Calculated properties

Task: estimate the HSE06 result for interstitial Hf (Hfᵢ) in m-HfO₂ (total magnetic moment 1 μB for q = +1 and 0 μB for q = 0, metastable configuration at q = 0).
Answer: configuration-coordinate difference ΔQ between the q = +1 and q = 0 equilibrium geometries 2.39 amu^½ Å and largest atomic displacement between the +1 and 0 charge states 0.13 Å